- β-Si3N4, N_Si, growth conditions giving the lowest defect formation energy: r2SCAN with HSE06 band edges defect formation energy of the +1 charge state for E_F at the valence band edge 8.77 eV, defect formation energy of the 0 charge state for E_F at the valence band edge 9.88 eV, defect formation energy of the -1 charge state for E_F at the valence band edge 12.38 eV, defect formation energy of the -2 charge state for E_F at the valence band edge 15.21 eV, defect formation energy of the -3 charge state for E_F at the valence band edge 19.14 eV
- TaIn2KCl8 (space group P-1): r2SCAN+rVV10 average volume per atom 29 Å^3/atom
- Ge3N4 (space group P31c), C_N, Wyckoff 2a, (x, y, z) = (0, 0, 0.3), μ_i fixed by the compound's decomposition products: r2SCAN with HSE06 band edges defect formation energy of the +1 charge state for E_F at the valence band edge 0.48 eV, defect formation energy of the 0 charge state for E_F at the valence band edge 2.17 eV, defect formation energy of the -1 charge state for E_F at the valence band edge 4.44 eV
- BiZnSr2P (space group P2_1/m), (10-1) slab, outermost layer Bi, subsurface Sr, from the bulk band edges: hybrid DFT (HSE06) valence band maximum below the vacuum level 3.5 eV
- Dy2O3 (space group Ia-3), (110) slab, outermost layer DyO2, subsurface O and, on the other side, outermost layer Dy, subsurface Dy2O6, Dy, DyO2, O, 2 Dy, O, DyO2 and Dy3O6: DFT (r2SCAN) average surface energy 1.38 J/m2, occupied surface-state level above the bulk VBM 0.42 eV, depth of empty surface states below the conduction band minimum 0.68 eV, mean tensile surface stress averaged over in-plane directions 0.3 N/m
- Mg2PN3 (space group Cmc2_1), neutral Va_Mg, at the Mg-rich extreme: DFT (r2SCAN) ΔE_f 6.2 eV
- ordered Mg0.75Cd0.25Te (space group P-4m2), Va_Cd, growth conditions giving the lowest defect formation energy: r2SCAN+rVV10 with HSE06 band edges (remark: further charges may be stable) defect formation energy of the +3 charge state for E_F at the valence band edge 1.34 eV, defect formation energy of the +2 charge state for E_F at the valence band edge 1.23 eV, defect formation energy of the 0 charge state for E_F at the valence band edge 2.32 eV, defect formation energy of the -1 charge state for E_F at the valence band edge 2.74 eV, defect formation energy of the -2 charge state for E_F at the valence band edge 4.18 eV
- KZn2BO3Cl2 (space group R32), Be_B: r2SCAN with HSE06 band edges (remark: further charges may be stable) (-/0) CTL above the VBM 2.09 eV, (-/0) CTL below the CBM 3.50 eV
- C30H26Cu3N4O10 (space group P-1), (01-1) slab, outermost layer H (out of CH), subsurface H (out of CH2), a half layer of H, C, C (out of CH) and 2 H: r2SCAN+rVV10 surface energy γ 0.1 J/m2
- chalcopyrite InCuS2 (space group I-42d), (101) slab, outermost layer Cu, subsurface S, from the bulk band edges: DFT (r2SCAN) electron affinity 4.9 eV; vs lab value: InCuS2 (chalcopyrite, I-42d): electron affinity = 4.04 eV
- SrAlGe (space group P-6m2), neutral Sr vacancy, Sr-rich: DFT (r2SCAN) ΔE_f 2.1 eV
- Ag3PO4 (space group I-42m), (112) slab, outermost layer 3 O, subsurface Ag3P, from the bulk band edges: DFT (r2SCAN) valence band maximum below the vacuum level 6.1 eV